{"formula": "CuAg", "sg": "R-3m", "case": "ε_[0001] = +0.75%, uniaxial", "xc": "vdW-DF-cx", "density of electronic states g(E) within roughly 0.2 eV on either side of the Fermi level [states/eV per atom]": 0.284, "mean Fermi velocity ⟨v_F⟩ [10⁵ m/s]": 12.28, "strain energy per atom [meV per atom]": 0.436, "uniaxial tensile stress (negative in compression) [GPa]": 1.339}